Simulation summary

r2SCAN+rVV10 predicts that RbCaBr3 (space group Pnma, #62) has a formation energy of -2.2 eV/atom.
r²SCAN gives Li6BeSi2 (space group P3m1, #156) a formation energy of -0.2 eV/atom.